First-principles data

When rhombohedral Ca2Pd2Au15 (R-3m) is calculated with r2SCAN meta-GGA, the ρλ figure of merit along the worst transport axis is 18.2 ×10⁻¹⁶ Ω m².
When Y2ScMg6 (P6/mmm) is calculated with r2SCAN meta-GGA, the ρλ figure of merit along the worst transport axis is 19.5 ×10⁻¹⁶ Ω m² and the transport spin polarization Pt is -1 %.
We ran r2SCAN+rVV10 on Y2PTe (R3m) and found that its ρλ figure of merit along the worst transport axis is 96.3 ×10⁻¹⁶ Ω m².
We ran r2SCAN meta-GGA on tetragonal CaLaMg2 (P4/mmm) and found that its ρλ figure of merit along the worst transport axis is 46.5 ×10⁻¹⁶ Ω m².
We ran r2SCAN+rVV10 on monoclinic Ta2MoSe6 (C2/m) and found that its ρλ figure of merit along the worst transport axis is 148 ×10⁻¹⁶ Ω m².
We ran r2SCAN meta-GGA on tetragonal Sc5Cu4In (P4/mmm) and found that its ρλ figure of merit along the worst transport axis is 15.4 ×10⁻¹⁶ Ω m².
When orthorhombic Y3Pd5Ga6 (Pmmn) is calculated with r2SCAN meta-GGA, the ρλ figure of merit along the worst transport axis is 48.4 ×10⁻¹⁶ Ω m².
We ran r2SCAN meta-GGA on orthorhombic Sr2CuSi3 (Fmmm) and found that its ρλ figure of merit along the worst transport axis is 140 ×10⁻¹⁶ Ω m².